DFT results

| compound | case | functional | remark | result |
|---|---|---|---|---|
| vanadium on W's site in free-standing monolayer WS2 (2H) under 2% biaxial compression | - | r2SCAN+rVV10 | such values missed their lab check | acceptor ionization energy (-/0) 0.55 eV; (-/0) acceptor level below the conduction band 1.56 eV; absolute (0/-1) transition level (vacuum level = 0) -5.31 eV |
| amorphous Ga-Zn oxide (Ga:Zn = 5:1) | O atom (bonded to 3 Ga; 2.19 Å from the defect) at interstitial H (charge -1; as a hydroxyl; nearest metals Ga at 2.3 Å, Zn at 2.8 Å, Ga at 3.0 Å, Ga at 3.1 Å and Ga at 3.1 Å) | r²SCAN | such values missed their lab check; a learned potential made the glass; metals trap two of the electrons, and in HSE06 such forms are almost never as stable as charge +1 | ¹⁷O quadrupole coupling constant (C_Q) 3.94 MHz; asymmetry parameter η of the electric field gradient tensor 0.59 |